{"compound": "Mo3NbW2", "space_group": "C2/m", "system": "-1.6% biaxial strain in the (001) plane", "method": "DFT-LDA", "maximum distance from Mo to its first-shell neighbors [Å]": 2.736, "ε_⊥ (normal to the (001) plane) [%]": 1.301}